Simulation summary

Crystal & System & Functional & Remark & Ionization potential [eV] \\
\hline
Bi2SSeTe & atomically thin sheet, -1.5% biaxial strain in its plane & r2SCAN meta-GGA & doubtful & 6.08 \\
TiSSe & sheet, on the lattice of SnSSe & DFT (PBEsol) & - & 5.98 \\
GeBi2Te4 & sheet, +1% uniaxial strain in its plane, at right angles to a shortest lattice vector & SCAN & doubtful & 4.83 \\
VS2 & atomically thin sheet, on the lattice of NbS2 & DFT (PBE) & - & 5.92 \\